DFT results

formula  system  method  remark  result
silicon (100) surface in the 2×1 reconstruction with one hydrogen atom bonded to each dimer atom  surface Si atom (bonded to 3 Si, and to Zr of the adsorbate; 0.2 Å above the adsorbate-free surface's top heavy atom) beside the adsorbed product of the step Si-H* + Zr(NMe2)4 → Si-Zr(NMe2)3* + HNMe2, adsorbate coverage of 0.85 per nm²  r2SCAN ΔSCF on r2SCAN+rVV10 geometries  its lab check passed, but had no case like this; the product may have lower forms  Si 2p3/2 binding energy (referenced to the vacuum level of the adsorbate-free surface, calibrated to one measured line) 103.45 eV; Si 2p3/2 BE shift from the substrate signal -0.40 eV; Si 2p3/2 CLS in the initial-state approximation, relative to the substrate peak -0.42 eV; final-state relaxation term in BE(Si 2p3/2) − BE(substrate Si 2p3/2) 0.02 eV
amorphous SiO2 surface at a coverage of 4.1 OH per nm²  Si atom (in C5H13O2Si; bonded to 2 O and C, and to O of the surface) of the adsorbed product of the step O-H* + Si(nPr)(OMe)3 → O-Si(nPr)(OMe)2* + MeOH, adsorbate coverage of 0.69 per nm²  PBEsol ΔSCF on r2SCAN+rVV10 geometries  its lab check passed, but had no case like this; one small patch, and a learned potential made the glass; the surface is metastable, as it has a lower form; the product may have lower forms  Si 2p3/2 binding energy (referenced to the vacuum level of the adsorbate-free surface, calibrated to one measured line) 107.94 eV; Si 2p3/2 BE shift from the substrate signal -0.65 eV
bare (010) surface of NiSi (space group Pnma, b < a and b < c)  surface Si atom (bonded to 4 Ni and Si, and to N of the adsorbate; 0.2 Å above the adsorbate-free surface's top heavy atom) beside intact adsorbed SiMe3(NMe2), adsorbate coverage of 0.89 per nm²  RPBE ΔSCF on r2SCAN+rVV10 geometries  its lab check passed, but had no case like this; the thin slab distorts; the surface is metastable, as it has a lower form  EB(Si 2p3/2) (EF = 0, calibrated to one experimental line) 99.95 eV; Si 2p3/2 BE shift from the substrate signal 0.27 eV
clean Si-Co-Si trilayer-terminated CoSi2(111)  surface Si atom (bonded to 3 Co, and to N of the adsorbate; 0.1 Å above the adsorbate-free surface's top heavy atom) beside reacted SiH2(NEt2)2 (split into C8H21N2Si (on Co and Si) and H (on Co)), adsorbate coverage of 0.91 per nm²  r2SCAN ΔSCF on r2SCAN+rVV10 geometries  its lab check passed, but had no case like this; other products may be lower  EB(Si 2p3/2) (EF = 0, calibrated to one experimental line) 99.51 eV; Si 2p3/2 BE shift from the substrate signal 0.12 eV; Si 2p3/2 CLS in the initial-state approximation, relative to the substrate peak 0.19 eV; final-state relaxation term in BE(Si 2p3/2) − BE(substrate Si 2p3/2) -0.07 eV